First-principles data

Compound  System  Method  H-Si distance (breaking bond) [Å]  H-Si Mayer bond order (breaking bond)  H-O distance (forming bond) [Å]  H-O Mayer bond order (forming bond)  Si-O distance (forming bond) [Å]  Si-O Mayer bond order (forming bond)
TS of the addition channel leading to RuO2(SiH3O)(OH) in the gas-phase reaction of RuO4 with SiH4  on the singlet potential energy surface  ωB97X-D3(BJ)  1.58  0.68  1.56  0.18  2.39  0.23